We ran PBEsol ΔSCF on r²SCAN+rVV10 geometries on an N atom (bonded to 2 C and Si, and to Hf of the surface; one of 2 alike) of intact adsorbed SiH2(NEt2)2 on hydroxylated monoclinic HfO2(-111), with 2.3 terminal OH and 2.3 bridging OH per nm² (coverage 0.57 per nm²) (remark: not checked against measurements) and found that its N 1s core-level shift (CLS) vs. N bonded to 2 C and Si in gas-phase BDEAS is -0.72 eV.
When Si in place of one Ta atom 3.7 Å below the N-terminated ε-TaN(10-11) surface is calculated with rev-vdW-DF2 (remark: metastable, as a structure with a displaced host atom lies lower), the Si–Ta nearest-neighbour distance is 2.63 Å.
When the surface reaction Mo(NH)(CO)4(ads) → Mo(NH)(CO)3(ads) + CO(ads) on Mo/N-terminated β-Mo2N(001) is calculated with rev-vdW-DF2 (remark: an earlier saddle may be higher), the transition-state Mo–O bond length for the bond being broken is 3.31 Å, the absolute value of the transition-state imaginary frequency, frozen slab is 82 cm⁻¹, the transition-state net Bader charge of the adsorbate is -3.20 e and the zero-point energy correction to the forward activation energy is -0.05 eV.
When the reaction Ni(acac)* → Ni(CH3C(O)CHC(CH2)O)* + H* on Al-terminated NiAl(100) (acac: acetylacetonate) is calculated with rev-vdW-DF2 (remark: this method puts whole depositions too far uphill), the ΔE_rxn (species adsorbed separately) is -0.88 eV.
When the elementary step HCHO* ⟶ HCO* + H* on a Ru(0001) surface precovered with trimethylenemethane, C(CH2)3, at 2.9 nm⁻² (1.02 nm² cell, tmm: trimethylenemethane) is calculated with r²SCAN+rVV10//rev-vdW-DF2 (remark: the same calculation in rev-vdW-DF2 missed its lab check on clean surfaces' barriers), the forward activation barrier from the adsorbed reactant is 0.20 eV and the coverage-induced shift of the transition-state energy from its clean-surface value, both relative to the gas phase is 0.36 eV.
When vacancy-mediated migration of Zr in tetragonal Si2 W1 (I4/mmm) (W-site species + V_W pair, chemical-potential range cut off by elemental precipitation or spontaneous vacancies, stability against other compounds not imposed) is calculated with r²SCAN (remark: this method missed its lab check; may not be converged with the cell's size; an upper bound; diffusion in real samples may be far faster), the E_a for diffusion, equilibrium c_v, W-rich is 10.18 eV and the E_a for diffusion, equilibrium c_v, Si-rich is 9.25 eV.
We ran HSE06 on r²SCAN geometries on an O atom (bonded to 1 In, 1 Ga and 1 Zn at 1.80 to 2.05 Å) in amorphous In-Ga-Zn oxide (In:Ga:Zn = 2:1:2) (defect-free, quenched sample 7) (remark: such values missed their lab check; a learned potential made the glass) and found that its ¹⁷O quadrupole coupling constant (C_Q) is 5.09 MHz.
We ran rev-vdW-DF2 on trifluoroacetylacetone (enol) adsorbed on bare C54-TiSi2(001) (molecular adsorption, coverage 0.64 nm⁻²) (remark: the thin slab distorts; the surface is metastable, as it has a lower form) and found that its d_min(O_ads-Ti_surf) is 1.89 Å.
We ran r²SCAN on interstitial P in TiAlN2 (I41/amd) (another low site, P takes a site of N and pushes that atom out, P next to 3 Al and 3 Ti and 2 N, host N displaced off the lattice sites, 0.08 Å from the nearest ideal N site) and found that its d_min(P-Al) is 2.23 Å, its d_min(P-Ti) is 2.23 Å and its d_min(P-N) is 2.81 Å.
We ran r²SCAN on HSE06 geometries on the N_C-Mg_Si complex in 4H-SiC (P6_3mc) (4H polytype, charge 0, spin 1/2, on the hexagonal site of C and the quasi-cubic site of Si, about C1 symmetry, nucleus: N with 3 Si at 1.82 to 1.83 Å and 1 Mg at 2.07 Å, part of the defect, 3.48 Å from the atom with the most spin) and found that its ¹⁴N quadrupole coupling constant e²qQ/h is -2.20 MHz and its Voronoi spin population of the atom is 0.007 electrons.
We ran RPBE on r²SCAN geometries on Mo_Al in tetragonal Al3 Ru2 (I4/mmm) (most favorable crystallographically distinct site) (remark: not checked against measurements) and found that its dissolution energy of Mo with elemental bulk Mo and Al as reference states is 1.18 eV.
We ran HSE06 on the N_O-B_Si complex in sinoite (Si2N2O) (charge -1, spin 1/2, about C1 symmetry, nucleus: Si with 4 N at 1.69 to 1.75 Å, 1.69 Å from the atom with the most spin) (remark: the isotropic part lacks core polarization) and found that its smallest-magnitude principal value of the ²⁹Si hyperfine tensor is 34.4 MHz, its ²⁹Si hyperfine parameter A_2 (principal values ordered by magnitude) is 39.0 MHz and its silicon-29 hyperfine interaction along the principal axis of strongest coupling is 40.1 MHz.
We ran DD-PBE0 on HSE06 geometries on Pd on Ti's site in rutile TiO2 (P42/mnm) (charge +2, spin 1, about Cs symmetry, nucleus: O with 1 Pd at 1.94 Å and 2 Ti at 2.14 to 2.18 Å, with the most spin, mean of 2 alike) (remark: a lower, rearranged state exists) and found that its isotropic ¹⁷O hyperfine constant A_iso is -19.5 MHz, its anisotropic ¹⁷O hyperfine coupling constant b (A∥ = a + 2b) is -54.1 MHz, its oxygen-17 quadrupole coupling constant (QCC) is -8.34 MHz and its Voronoi spin population of the atom is 0.718 electrons.
We ran r²SCAN on Si_Sn in rutile SnO2 (charge 0, D2h symmetry, atom: the defect's Si, with 6 O as neighbours) and found that its maximum eigenvalue of the atom's 3×3 on-site Hessian block (all other atoms frozen) is 22.5 eV/Å², its on-site force constant along the intermediate principal axis (all other atoms fixed) is 17.7 eV/Å² and its on-site IFC (softest axis, other atoms fixed) is 14.0 eV/Å².
We ran ωB97M-V//r²SCAN+rVV10 on the reaction Al(CH3CN)* + CH3CN(g) → Al(CH3CN)2* at a top Al atom (originally bonded to 6 F) on α-AlF3(01-12) at its sixfold site (1.92 nm² cell) (remark: not checked against measurements; a state may be metastable) and found that its reaction energy of the ligand's uptake is 0.28 eV.
When a shorted capacitor of polar (Pca21) Hf0.5Zr0.5O2 (001) between Ti-ended TiN(111) electrodes (8 cation planes thick, ordered alloy, rock-salt TiN strained to fit the film, single domain, polarization counted from cubic fluorite, with Si in place of all the outermost cations at its top interface, polarized toward the top interface) is calculated with RPBE on r²SCAN+rVV10 geometries (remark: the same calculation in HSE06 missed its lab check; an interface reacted), the electron injection barrier at the electrode from which the polarization points away is 0.74 eV, the E_C − E_F at the interface that the polarisation points towards is 0.35 eV, the hole SBH at the interface on the tail side of the polarization vector is 3.39 eV and the hole Schottky barrier height with polarization pointing toward the interface is 3.78 eV.